[HSE06 + spin-orbit coupling] In0.1875Ga0.8125As0.25Sb0.75/Al0.75Ga0.25As0.0625Sb0.9375 on GaSb(001): electron barrier from the first layer into the second = 0.808 eV, hole barrier from the first layer into the second = 0.290 eV, calculated first layer's gap = 0.313 eV, calculated second layer's gap = 1.41 eV
[r2SCAN] B2Co5Fe8 in I41/amd, No. 141: largest atomic moment = 3.10 μB, magnetisation = 2.27 T, size of the spin polarisation at Fermi level = 20 %, lead of parallel spins over the best other order = 6 meV per magnetic atom